DFT results

## Re2SSe3 [P3m1]
DFT-PBE results
density of electronic states g(E) within roughly 0.2 eV on either side of the Fermi level: 0.697 states/eV per atom

## In2CN [R-3m], on the lattice of Sc2CN
DFT-PBE results
density of electronic states g(E) within roughly 0.2 eV on either side of the Fermi level: 0.398 states/eV per atom
mean carrier speed at the Fermi energy: 5.326 10⁵ m/s
Voigt–Reuss–Hill shear modulus: 101.1 GPa
E<sub>Hill</sub>: 264.6 GPa
C11: 362.9 GPa
C12: 167.7 GPa

## Ir<sub>2</sub>PdNiGe<sub>4</sub> [Pm, no. 6]
rSCAN results
density of electronic states g(E) within roughly 0.2 eV on either side of the Fermi level: 0.210 states/eV per atom

## Fe<sub>3</sub>CoB<sub>2</sub> [Fmm2, no. 42], +1.6% biaxial strain in the (010) plane
DFT (LDA) results
density of electronic states g(E) within roughly 0.2 eV on either side of the Fermi level: 0.773 states/eV per atom
spin polarisation near the Fermi level: -1.24 %
largest on-site spin moment: 1.600 Bohr magnetons
strain energy: 7.013 meV atom⁻¹
mean in-plane stress σ<sub>∥</sub> (positive = tensile): 8.391 GPa

## TaNb [P4/nmm], -3% biaxial strain in the (001) plane
revPBE results
density of electronic states g(E) within roughly 0.2 eV on either side of the Fermi level: 1.401 states/eV per atom

## TaVRe<sub>2</sub> [P2/m, no. 10]
DFT-r2SCAN results
density of electronic states g(E) within roughly 0.2 eV on either side of the Fermi level: 0.519 states/eV per atom
mean carrier speed at the Fermi energy: 5.792 10⁵ m/s

## V2AlC MAX phase [P63/mmc]
DFT-r2SCAN results
density of electronic states g(E) within roughly 0.2 eV on either side of the Fermi level: 0.548 states/eV per atom

## CrPtSe4 [P2/m]
DFT-r2SCAN results
density of electronic states g(E) within roughly 0.2 eV on either side of the Fermi level: 0.387 states/eV per atom
spin polarisation near the Fermi level: 18.52 %
largest on-site spin moment: 2.988 Bohr magnetons

## GaInAsSb [C2/m, no. 12]
DFT-PBE results
density of electronic states g(E) within roughly 0.2 eV on either side of the Fermi level: 0.376 states/eV per atom
mean carrier speed at the Fermi energy: 10.42 10⁵ m/s

## InAgO [P4/mmm, no. 123]
DFT-PBEsol results
density of electronic states g(E) within roughly 0.2 eV on either side of the Fermi level: 0.189 states/eV per atom
mean carrier speed at the Fermi energy: 6.351 10⁵ m/s

## hcp copper [P6<sub>3</sub>/mmc, no. 194]
DFT-PBE results
density of electronic states g(E) within roughly 0.2 eV on either side of the Fermi level: 0.333 states/eV per atom

## Au<sub>2</sub>CuIn [Pmmm, no. 47]
revTPSS results
density of electronic states g(E) within roughly 0.2 eV on either side of the Fermi level: 0.286 states/eV per atom
mean carrier speed at the Fermi energy: 11.39 10⁵ m/s

## HgSnSTe [P4/mmm]
DFT-r2SCAN results
density of electronic states g(E) within roughly 0.2 eV on either side of the Fermi level: 0.241 states/eV per atom
mean carrier speed at the Fermi energy: 8.025 10⁵ m/s

## RhCo [P-6m2, no. 187]
MS2 results
density of electronic states g(E) within roughly 0.2 eV on either side of the Fermi level: 0.914 states/eV per atom
mean carrier speed at the Fermi energy: 4.060 10⁵ m/s
spin polarisation near the Fermi level: -43.34 %
largest on-site spin moment: 2.109 Bohr magnetons

## TaSi<sub>2</sub>C<sub>3</sub> [P3m1, no. 156], +0.5% biaxial strain in the (0001) plane
DFT-r2SCAN results
density of electronic states g(E) within roughly 0.2 eV on either side of the Fermi level: 0.333 states/eV per atom

## elemental rhodium, at 3 GPa
LAK results
density of electronic states g(E) within roughly 0.2 eV on either side of the Fermi level: 1.338 states/eV per atom
mean carrier speed at the Fermi energy: 5.990 10⁵ m/s

## Hg<sub>2</sub>Ga<sub>2</sub>Se<sub>3</sub>Te [P3m1, no. 156]
PBE+D3(BJ) results
density of electronic states g(E) within roughly 0.2 eV on either side of the Fermi level: 0.522 states/eV per atom

## Ti3NiSi4 [Pmm2], at 16 GPa
AM05 results
density of electronic states g(E) within roughly 0.2 eV on either side of the Fermi level: 0.628 states/eV per atom

## alpha-zirconium [P6<sub>3</sub>/mmc, no. 194], -1% uniaxial strain along [11-20]
DFT-PBE results
density of electronic states g(E) within roughly 0.2 eV on either side of the Fermi level: 1.038 states/eV per atom
mean carrier speed at the Fermi energy: 3.269 10⁵ m/s
strain energy: 0.807 meV atom⁻¹
stress along the uniaxial loading direction (positive for tension): -1.055 GPa

## RhIrO<sub>4</sub> [Cmmm, no. 65], -0.8% uniaxial strain along [001]
DFT-PBEsol results
density of electronic states g(E) within roughly 0.2 eV on either side of the Fermi level: 0.503 states/eV per atom
strain energy: 0.964 meV atom⁻¹
stress along the uniaxial loading direction (positive for tension): -3.685 GPa

## MnFeNi2 [C2/m], +1% uniaxial strain along [100]
DFT-PBEsol results
remark: not the ground state
density of electronic states g(E) within roughly 0.2 eV on either side of the Fermi level: 1.530 states/eV per atom
mean carrier speed at the Fermi energy: 2.182 10⁵ m/s
spin polarisation near the Fermi level: 7.48 %
largest on-site spin moment: 2.157 Bohr magnetons

## BiSbTe<sub>3</sub> [R3m, no. 160]
DFT-r2SCAN results
remark: doubtful: the k-mesh, or the interpolation on it, may be too coarse
density of electronic states g(E) within roughly 0.2 eV on either side of the Fermi level: 0.437 states/eV per atom

## TiWCN [R3m], at 6 GPa
DFT-PBE results
density of electronic states g(E) within roughly 0.2 eV on either side of the Fermi level: 0.333 states/eV per atom
mean carrier speed at the Fermi energy: 6.252 10⁵ m/s

## CuVOTe [P4/nmm], -1% biaxial strain in the (001) plane
DFT-PBEsol results
density of electronic states g(E) within roughly 0.2 eV on either side of the Fermi level: 0.472 states/eV per atom
spin polarisation near the Fermi level: 74.16 %
largest on-site spin moment: 1.973 Bohr magnetons
strain energy: 1.878 meV atom⁻¹
mean in-plane stress σ<sub>∥</sub> (positive = tensile): -2.012 GPa

## Ni<sub>3</sub>CuIn<sub>2</sub> [P-6m2, no. 187]
DFT-r2SCAN results
density of electronic states g(E) within roughly 0.2 eV on either side of the Fermi level: 0.501 states/eV per atom

## WRu<sub>2</sub>Co [P4/mmm, no. 123], on the lattice of TaRu2Co
DFT-PBE results
density of electronic states g(E) within roughly 0.2 eV on either side of the Fermi level: 0.880 states/eV per atom
mean carrier speed at the Fermi energy: 3.883 10⁵ m/s
spin polarisation near the Fermi level: -10.43 %
largest on-site spin moment: 0.238 Bohr magnetons

## TiMoN2 [Pmm2]
rSCAN results
density of electronic states g(E) within roughly 0.2 eV on either side of the Fermi level: 0.060 states/eV per atom

## Mo<sub>2</sub>WN<sub>3</sub> [P-6m2, no. 187], on the lattice of Mo2CrN3
DFT (LDA) results
density of electronic states g(E) within roughly 0.2 eV on either side of the Fermi level: 0.479 states/eV per atom

## VWSSe3 [P3m1], +3% biaxial strain in the (0001) plane, other dimensions held
DFT-PBE results
density of electronic states g(E) within roughly 0.2 eV on either side of the Fermi level: 0.161 states/eV per atom
spin polarisation near the Fermi level: -51.77 %
largest on-site spin moment: 1.183 Bohr magnetons

## CaSrSn2Se6 [P4/mmm]
vdW-DF results
density of electronic states g(E) within roughly 0.2 eV on either side of the Fermi level: 0.495 states/eV per atom

## TiNiSi<sub>2</sub> [P4/mmm, no. 123], +1.6% uniaxial strain along [001]
DFT (LDA) results
density of electronic states g(E) within roughly 0.2 eV on either side of the Fermi level: 0.482 states/eV per atom
mean carrier speed at the Fermi energy: 4.252 10⁵ m/s
strain energy: 2.076 meV atom⁻¹
stress along the uniaxial loading direction (positive for tension): 3.359 GPa

## TiNiGeSi [Pmn2<sub>1</sub>, no. 31], +6.75% shear strain between [001] and [100]
DFT-PBE results
density of electronic states g(E) within roughly 0.2 eV on either side of the Fermi level: 0.327 states/eV per atom
strain energy: 5.899 meV atom⁻¹
τ: 2.102 GPa